DFT results

HSE06 on r2SCAN+rVV10 geometries gives polar orthorhombic (Pca21) ZrO2 (clamped to the polar phase's (011) plane at +1% biaxial strain, in its own lowest orientation) (remark: not checked against measurements) an energy relative to the polar Pca21 film of 0.0 meV per formula unit.
HSE06 on r2SCAN+rVV10 geometries gives Sn-substituted Pbca Hf0.5Zr0.5O2 (antipolar orthorhombic), Sn/(all cations) = 6.25% (epitaxially strained to the (111) plane of the polar phase at -2% biaxial strain, in its own lowest-energy orientation, single Hf15Zr15Sn2O64 SQS) (remark: not checked against measurements) an energy relative to the polar Pca21 film of -19.1 meV per formula unit.